According to HISS, Cs2TlVSe4 (100) (I-42m, no. 121) (film thickness 8.4 Å) has a calculated band gap of 2.8 eV.

At the PBEsol level, rhombohedral BaBiO3 (10-10) (film thickness 7.1 Å) shows a conduction band minimum below the vacuum level of 4.2 eV.

According to HSE06, SrPSe3 (110) (P21/c, no. 14) (film thickness 9.2 Å) (remark: doubtful: the gap is so narrow that the bands may be crossed or inverted) has a calculated band gap of 0.0 eV.

At the N12 level, a 2D form of CaSn2S5 (Pmmn, no. 59) (3L) shows a calculated band gap of 1.3 eV.

According to PBEsol, Ti6C3O2 (C2/m, no. 12) has a cell volume per atom of 11 Å³/atom.

According to r2SCAN, Ti6VMoC6N2 (Pm, no. 6) has a cell volume per atom of 10 Å³/atom.

According to HSE06, Cd3S2Te (010) (Fdd2, no. 43) (film thickness 6.4 Å) has a conduction band minimum below the vacuum level of 3.7 eV.

According to r2SCAN, K2NaNbSe4 (I-42m, no. 121) has a cell volume per atom of 30 Å³/atom.

According to PBEsol, a film with its surfaces parallel to the (100) planes of RbIn4I5 (roughly 11 Å in thickness, a {310} face of the cubic parent, outermost indium substituted with gold) has a calculated band gap of 1.6 eV.

According to SevenNet-l3i5 (machine-learned potential), Zr8C2SO (C2/m) has a bulk modulus K of 125 GPa.

According to HSE06, Y4Bi2AsTe (P2/m, no. 10) has a density of states N(E) averaged over approximately EF ± 0.4 eV of 0.264 states/eV per atom.

According to r2SCAN, Na8Mo2N4SO3 (P1, no. 1) has an average electron effective mass of 1.06 m_0.

At the PBEsol level, neutral Te on the Rh site (4-fold site) in Rh2Te (P31m, no. 157) (Rh-rich limit, 27-atom supercell) (remark: doubtful: a label or description may not fit the structure that was computed) shows a defect formation enthalpy ΔHf of 2.1 eV.

At the vdW-DF3-opt2 level, Ir2Rh3Pt2 (P-1, no. 2) shows a density of states N(E) averaged over approximately EF ± 0.4 eV of 1.361 states/eV per atom.

According to PBEsol, W on the vanadium site (site 2 of 2) in V4InC2Sb (P-6m2, no. 187) (1-in-16 replacement) has a density of states N(E) averaged over approximately EF ± 0.4 eV of 0.779 states/eV per atom.

According to HSE06, the (001) surface of CaNi4Ge6 (I-42m) (4.4 Å film) has a calculated band gap of 0.0 eV.

According to r2SCAN+rVV10, a 2D form of SnGeSSe3 (Cm, no. 8) (2L) (remark: doubtful) has a VBM depth below vacuum of 6.0 eV.

According to PBEsol, AlGa5N5P (P1) has a photon energy at which the absorption coefficient reaches 10 μm⁻¹ of 3.352 eV, a reflectivity at 589 nm of 22.37 %, a refractive index n (λ = 589 nm) of 2.786, an imaginary refractive index (589 nm) of 0.151, a refractive index n (λ = 193 nm) of 2.626 and an imaginary refractive index (193 nm) of 1.820.

At the HSE06 level, S on the N site in Na5MoNO4 (Cmcm, no. 63) (1-in-4 replacement) shows a calculated width of the largest electronic gap close to EF of 1.978 eV, a calculated HOMO-LUMO gap of 1.978 eV and a cell spin magnetic moment of 1 μ_B.

According to r2SCAN, HfTiSe4 (Imma, no. 74) has a cell volume per atom of 24 Å³/atom.

At the HSE06 level, the (100) surface of Nb8Pt (I4/mmm) (9.7 Å film) shows a calculated band gap of 0.0 eV.

According to r2SCAN+rVV10, neutral N in an interstitial position in MgCo (Fd-3m, no. 227) (periodic cell with 24 atoms) (remark: doubtful) has a cell spin magnetic moment of 20.21 μ_B.

At the HSE06+D3 level, Al2SnI4Br2 (P1) shows a nearest-neighbor distance averaged over Br atoms of 2.329 Å.

According to rVV10, InGeS3 (C2/m, no. 12) has a cell volume per atom of 23 Å³/atom.

At the LDA level, a neutral missing Ga atom in Zr3GaO (Cmcm, no. 63) (periodic cell with 30 atoms) shows a density of states N(E) averaged over approximately EF ± 0.4 eV of 0.672 states/eV per atom.

At the SOGGA11-X level, CdHgSSe (Cm, no. 8) shows a calculated width of the largest electronic gap close to EF of 2.474 eV and a calculated HOMO-LUMO gap of 2.474 eV.

According to HSE06, Ag2InBS4 (100) (I-4, no. 82) (film thickness 11.1 Å) has a surface energy γ of 0.6 J m-2.

According to HISS, Pb3SnSe4 (100) (I4/mmm, no. 139) (film thickness 12.1 Å) has a conduction band minimum below the vacuum level of 3.2 eV.

According to HSE06, Sn on the Mg site in SrMgAu2Ga2 (P-3m1, no. 164) (1-in-9 replacement) (remark: doubtful) has a ΔE_sub of 1.1 eV.

According to vdW-DF3-opt2, NiAu4Cu3 (Pmmm, no. 47) has a density of states N(E) averaged over approximately EF ± 0.4 eV of 0.482 states/eV per atom.

At the HSE06 level, Zn on the In site in In4PAs2Sb (I-42m, no. 121) (1-in-16 replacement) shows a calculated width of the largest electronic gap close to EF of 0.536 eV and a calculated HOMO-LUMO gap of 0.000 eV.

According to PBEsol, TiRuPtAl (110) (P4mm, no. 99) (film thickness 8.9 Å) has a density of states N(E) averaged over approximately EF ± 0.2 eV of 0.341 states/eV per atom.